- Ta2Se in P4/nmm, sheet, 3 layers: r2SCAN+D3(BJ) avg. NN distance r_NN 2.720 Å, thickness excluding van der Waals radii 27.02 Å, mean interlayer spacing ⟨d⟩ 9.904 Å
- Mg2MnNi3 in P63/mmc, no. 194, (10-10) slab, film thickness 4.2 Å: PBEsol avg. NN distance r_NN 2.462 Å, slab thickness between the outermost nuclei 2.890 Å, shortest nearest-neighbor distance 2.279 Å
- HfZr4C4N in I4/mmm, (110) surface, 4.6 Å film: r2SCAN avg. NN distance r_NN 2.196 Å, slab thickness between the outermost nuclei 2.265 Å, shortest nearest-neighbor distance 2.081 Å
- Ca5MgS6 in C2/m, (010) surface, 17.7 Å film: HSE06 avg. NN distance r_NN 2.719 Å, slab thickness between the outermost nuclei 15.83 Å, shortest nearest-neighbor distance 2.561 Å